Simulation summary

(501)-oriented Co surface [Fm-3m], off-cut from (100), not reconstructed; r²SCAN+rVV10 on rescaled PBEsol geometries (remark: not checked against measurements); work function: 4.32 eV [experiment: Co (fcc, Fm-3m): work function 5 eV]